Simulation summary

We ran HISS on a Pd dopant on an Al site (Pd_Al) (site 1 of 2) in D022 NbAl3 (1 in every 27 substituted) and found that its average DOS within approximately ±0.4 eV of the Fermi level is 0.256 states/eV per atom.

When the neutral P self-interstitial (P_i) in ordered InP0.875As0.125 [Pmmm] (32-atom simulation cell) is calculated with HSE12s, the average DOS within approximately ±0.4 eV of the Fermi level is 0.211 states/eV per atom.

We ran PBEsol on a neutral vacant Sc site (Va_Sc) in ScFeGe [P4/nmm] (24-atom simulation cell) and found that its average DOS within approximately ±0.4 eV of the Fermi level is 0.993 states/eV per atom, its spin polarisation near the Fermi level is -32.83 %, its net μ_spin per cell is 10.47 μ_B and its maximum local spin moment is 1.544 μ_B.

We ran optPBE-vdW on Ga substituting for Sn in La3Ir2PtSn3 [P31m] (1 in 9) and found that its average DOS within approximately ±0.4 eV of the Fermi level is 0.537 states/eV per atom.